With r²SCAN, we obtain for tetragonal TaRu a bulk modulus of 270 GPa. Calculations on GdNiZnGa2Al [Cmcm] with r2SCAN+rVV10 yield a bulk modulus of 101 GPa.